According to PBE+D3(BJ), NaHHf2O5 (space group No. 8) has a volume per atom of 13 Å³/atom. According to HSE06@PBE, wurtzite boron phosphide (space group No. 186) has a theoretical E_g of 1.8 eV. As measured, BP (adamantine, F-43m) has a band gap of 2.0 eV (300 K). According to vdW-DF, B2NP (space group No. 187) (remark: doubtful) has a hole effective mass (harmonic mean over directions) of 0.160 m_0. At the SevenNet-l3i5 (machine-learned potential) level, ZnAl6SnN8 (space group No. 6) shows a frequency of the lowest Γ-point optical mode (negative values denote imaginary frequencies) of 146.0 cm^-1.